When NbPt3 (Pm-3m) is calculated with AM05, the lowest optical-branch frequency at the BZ center (negative for an imaginary mode) is 109.8 cm-1.
We ran HSE06 on MgCd3S4 (P-43m) (-2.4% biaxial strain in the (001) plane, other dimensions held) and found that its lowest optical-branch frequency at the BZ center (negative for an imaginary mode) is 51.54 cm-1.
We ran r²SCAN on Y2SbSe (No. 166) (on the lattice of Sc2SbSe) and found that its lowest optical-branch frequency at the BZ center (negative for an imaginary mode) is 165.2 cm-1.
When BaCa4Cd (P4/mmm) (+3% biaxial strain in the (001) plane, other dimensions held) is calculated with PET-OMAD-S (machine-learned potential), the lowest optical-branch frequency at the BZ center (negative for an imaginary mode) is 36.08 cm-1.
When Mg2Pd3Sb (No. 164) is calculated with PET-MAD-S 1.6 (machine-learned potential), the lowest optical-branch frequency at the BZ center (negative for an imaginary mode) is 72.73 cm-1.
When BaMgOS (No. 186) is calculated with PBEsol+U, the lowest optical-branch frequency at the BZ center (negative for an imaginary mode) is 52.00 cm-1, the average high-frequency dielectric constant is 4.182, the n_avg (long-wavelength limit, mean over directions) is 2.045 and the refractive index difference ne − no is -0.097.
When Mg2HfZr3In6 (I4mm) (at 1.5 GPa) is calculated with PET-OMAD-S (machine-learned potential), the lowest optical-branch frequency at the BZ center (negative for an imaginary mode) is 50.65 cm-1.
When GaAlO2 (No. 166) (+2.4% uniaxial strain along [1-100]) is calculated with PBEsol, the lowest optical-branch frequency at the BZ center (negative for an imaginary mode) is 103.4 cm-1.
When La5Ag (No. 123) (+3% biaxial strain in the (110) plane) is calculated with PET-OMat-S (machine-learned potential), the lowest optical-branch frequency at the BZ center (negative for an imaginary mode) is 37.57 cm-1.
When AgBiOSe (P4/nmm) (-3% biaxial strain in the (110) plane) is calculated with HSE06, the lowest optical-branch frequency at the BZ center (negative for an imaginary mode) is 26.15 cm-1.
When RuCo2Ni2 (No. 166) is calculated with PBEsol, the lowest optical-branch frequency at the BZ center (negative for an imaginary mode) is 88.05 cm-1.
When WO3 (No. 113) (-2.25% biaxial strain in the (100) plane, other dimensions held) is calculated with HSE06, the lowest optical-branch frequency at the BZ center (negative for an imaginary mode) is -286.2 cm-1.